First-principles data

NbV3Co4Si4 (space group Pm); PET-OMat-S (machine-learned potential); B0 205 GPa
ZnPt4Ni2Pd2 (space group Imm2); PET-OMat-S (machine-learned potential); B0 196 GPa
NbPt2Se5Te (space group P3m1); r²SCAN+rVV10; B0 41 GPa
InCrO2 (space group C2/m); PET-OMat-S (machine-learned potential); B0 130 GPa
Ti7InN2 (space group Fm-3m); r²SCAN; B0 168 GPa
VFeIrNi (space group Pmmm); MACE-MPA-0 (machine-learned potential); B0 239 GPa
gamma-TiAl; PET-OMAD-S (machine-learned potential); B0 107 GPa; vs observed: TiAl (γ, P4/mmm): bulk modulus = 111 GPa
In3GaP3Sb (space group Amm2); HSE06; B0 65 GPa
PdAgZnAl (space group F-43m); r²SCAN; B0 139 GPa
ordered Hf0.5Ti0.5ZrO (space group P1); MACE-MPA-0 (machine-learned potential); B0 179 GPa
YSc4GaN6 (space group P3m1), on the lattice of YSc4InN6; HSE06; B0 172 GPa
Hg3Zn2CdSe3Te3 (space group Cm); PET-MAD-S 1.6 (machine-learned potential); B0 45 GPa
ScIrCo2 (space group P4/mmm); GGA-PBEsol; B0 214 GPa
ordered Ta0.125Nb0.875 (space group I4/mmm); GGA-PBEsol; B0 186 GPa
Si2Te3 (space group P-31m); rev-vdW-DF2; B0 32 GPa
LuCr2AlO6 (space group R3), on the lattice of ScCr2AlO6; HSE06; B0 255 GPa
Ba2SrS3 (space group P-3m1); r²SCAN; B0 47 GPa
La4PdCuZn2 (space group P-6m2); rVV10; B0 33 GPa
Mg4ZrAg5 (space group P4/mmm); SevenNet-0 (machine-learned potential); B0 67 GPa
Ru8Ga (space group I4/mmm); PET-OMat-S (machine-learned potential); B0 254 GPa
Au6NiBi (space group P4/mmm); PET-OMat-S (machine-learned potential); B0 110 GPa
Ta7Pd6 (space group R-3m), on the lattice of Ta7Ni6; GGA-PBEsol; B0 425 GPa
Fe3PtNi4 (space group C2/m); EAM (force field); B0 169 GPa
CaTlO3 (space group Pm-3m); MACE-MPA-0 (machine-learned potential); B0 96 GPa
Ag9Li (space group Pmmm); r²SCAN; B0 89 GPa
WPdTe3Se (space group P3m1); PET-OMAD-S (machine-learned potential); B0 55 GPa
SbSeI (space group P63mc); HSE06+D3; B0 18 GPa
Ag2CoAl3 (space group P4/mmm); r²SCAN; B0 127 GPa
Pd5Cu3 (space group P4/mmm); r²SCAN; B0 176 GPa
Pt2NiCu9 (space group Cmmm); EAM (force field); B0 154 GPa
NbSn2 (space group Fddd), on the lattice of WSn2; SevenNet-0 (machine-learned potential); B0 96 GPa
ordered CdSe0.125Te0.875 (space group Pmm2), on the lattice of Hg8SeTe7; GGA-PBEsol; B0 40 GPa